Calculated properties

## Pt-Pd compound Pt2Pd3 in I4/mmm
DFT (r2SCAN) results
elastic constant C33: 258.4 GPa
elastic constant C44: 66.65 GPa
Poisson's ratio (Hill average): 0.391
longitudinal speed of sound in a polycrystal: 4.293 km/s
transverse speed of sound in a polycrystal: 1.816 km/s
elastic Debye temperature: 247.8 K

## W-Pd-Ag compound WPd2Ag in P4/mmm, at p = 16 GPa
DFT-PBEsol results
density of states within about 0.2 eV of the Fermi level: 0.927 states/eV per atom
mean Fermi velocity: 3.751 10⁵ m/s

## V4Fe5Ga in P4/mmm
WC results
volume: 11.6 Å³/atom

## Ti-Ag-Pt-Al compound TiAgPtAl in I-4m2, constrained to the TiCoPtAl lattice
rev-vdW-DF2 results
density of states within about 0.2 eV of the Fermi level: 0.387 states/eV per atom
mean Fermi velocity: 2.348 10⁵ m/s

## ordered Rb1.5Na0.5AuBi in Pm
PET-MAD-S 1.6 (machine-learned potential) results
volume: 36.3 Å³/atom

## Hg3S2Se in R3m, on the lattice of Cd3S2Se
r2SCAN0 results
theoretical band gap: 0.90 eV

## Nb-W-Ta compound Nb4W2Ta3 in P-3m1
DFT (r2SCAN) results
density: 13.56 g/cm³
mean distance to the nearest neighbour: 2.787 Å
lattice constant a: 4.640 Å
lattice constant c: 8.421 Å

## magnesium gallium telluride MgGa2Te4 in I422, at p = 4 GPa
MS2 results
density of states within about 0.2 eV of the Fermi level: 0.075 states/eV per atom

## Mn3Si in Pm-3m
DFT (r2SCAN) results
formation energy: -0.15 eV/atom
experiment: Mn3Si (Fm-3m): formation enthalpy -0.278 eV/atom (298 K)

## Nb-Au compound NbAu2 in P6/mmm, -4.5% (11-20) biaxial strain
rSCAN results
density of states within about 0.2 eV of the Fermi level: 0.291 states/eV per atom

## Ti-Cu-Al compound TiCu6Al in Pmm2
EAM (force field) results
remark: doubtful: it relaxed to a cell whose proportions differ from the given one's by over 8%
bulk modulus: 90 GPa

## Ba2ZrSnO6 in P4/mmm
SCAN results
remark: without LO-TO splitting
highest zone-center phonon frequency: 708 cm-1